DFT results

r2SCAN gives Zr2RuCu in P4/mmm a compression modulus of 157 GPa.

r2SCAN predicts that Mg5Al in P-62m has a mean atoms-in-molecules (AIM) charge on Al of -3.58 e.

r2SCAN gives FeSi2 in Fm-3m a R(450 nm) of 24 %, a R(550 nm) of 56 %, a R(633 nm) of 71 % and a R(650 nm) of 72 %.

r2SCAN predicts that LaAgGa in P-6m2 has a calculated band gap of 0.00 eV.

r2SCAN+rVV10 gives YCuMnTe3 in Cmcm an electron occupation of the 4d subshell per yttrium atom of 2.0, an electron occupation of the 3d subshell per copper atom of 9.8, a VBM-referenced center of mass of the occupied Cu 3d partial DOS of -2.95 eV, an electron occupation of the 3d subshell per manganese atom of 5.4, a VBM-referenced center of mass of the occupied Mn 3d partial DOS of -3.74 eV and an electron occupation of the 5s subshell per tellurium atom of 1.8.

r2SCAN predicts that VMo4Cr in P4/mmm has a main component V_zz of the EFG tensor at V of 0.26 ×10²¹ V/m², an asymmetry parameter η of the V EFG tensor of 0.00, a magnitude of C_Q(V) of 0.326 MHz, a highest nuclear quadrupole resonance frequency of vanadium of 0.070 MHz, a main component V_zz of the EFG tensor at Cr of -1.36 ×10²¹ V/m² and an asymmetry parameter η of the Cr EFG tensor of 0.00.

r2SCAN gives CaPtSi2 in Cmcm a G of 45.0 GPa, a Young's modulus E of 118 GPa, a transverse contraction ratio of 0.32, a calculated density of 6.50 g cm⁻³, a bulk modulus of 105 GPa and a universal anisotropy factor A_U of 0.26.

r2SCAN+U+rVV10 gives VOCl in Pmmn a magnitude of C_Q(O) of 1.22 MHz, a highest nuclear quadrupole resonance frequency of oxygen of 0.365 MHz, a main component V_zz of the EFG tensor at Cl of -5.66 ×10²¹ V/m², an asymmetry parameter η of the Cl EFG tensor of 0.14, a magnitude of C_Q(Cl) of 11.2 MHz and a highest nuclear quadrupole resonance frequency of chlorine of 5.61 MHz.

r2SCAN gives SrPdCr2O8 in P-3 a magnitude of C_Q(Cr) of 8.05 MHz and a highest nuclear quadrupole resonance frequency of chromium of 4.03 MHz.

r2SCAN predicts that CaCu2Zn2 in I4/mmm has an electronic DOS at the Fermi energy of 0.44 per eV per atom.

r2SCAN+U gives Ca2TaMoO6 in P21/c a volume of 12.3 Å^3/atom.

r2SCAN+U gives Rb3Sr2UO6 in C2/m a heat of formation of -2.75 eV per atom.

r2SCAN predicts that Sb-121 Mossbauer data on Zn2Sb in C2/m has a δ(Sb) relative to InSb of -2.21 mm/s, a Sb quadrupole interaction eQV_zz of -7.33 mm/s, a main component V_zz of the EFG tensor at Sb of 16.7 ×10²¹ V/m² and an asymmetry parameter η of the Sb EFG tensor of 0.79.

r2SCAN gives LaGa in Pm-3m an electronic DOS at the Fermi energy of 0.41 per eV per atom.

r2SCAN gives Ti4C3N in R-3m a ħω_p of 4.48 eV, a Fermi-surface rms average of v_F of 6.71 ×10⁵ m/s, a ρ·λ of 17.0 ×10⁻¹⁶ Ω m², an ω_p,min of 3.55 eV, a largest principal value of ω_p of 4.88 eV and a resistivity–mean free path product along the best axis of 14.4 ×10⁻¹⁶ Ω m².

HSE06 gives (NH4)3Zr2(SO4)F9·2H2O in C2/m a calculated direct band gap of 6.34 eV and a calculated E_gap with SO coupling of 6.33 eV.